CrAl [Pm-3m]
functional: r²SCAN
remark: not the ground state
average DOS within approximately ±0.2 eV of the Fermi level: 0.329 states/eV per atom
average v_F: 4.525 10⁵ m/s
spin polarization near E_F: -55.55 %
largest local magnetic moment (spin contribution): 2.807 μB

Pt7Au [Fm-3m]
functional: PBEsol
remark: without LO-TO splitting
highest-frequency Γ mode without LO–TO splitting: 200 1/cm

PdSn2 [Fm-3m]
functional: PBEsol
average DOS within approximately ±0.2 eV of the Fermi level: 0.383 states/eV per atom
average v_F: 9.646 10⁵ m/s
Hill-averaged shear modulus G_H: 22.63 GPa
Young's modulus E in the Hill approximation: 62.81 GPa
elastic stiffness coefficient c11: 127.0 GPa
elastic stiffness coefficient c12: 76.18 GPa

ordered Mg0.5Cd0.5S0.5Se0.5 [P3m1], biaxial ε_∥ = -0.5%, (0001) plane
functional: PBEsol+D3
strain-induced change in total energy: 0.310 meV per atom
mean in-plane stress (negative in compression): -0.399 GPa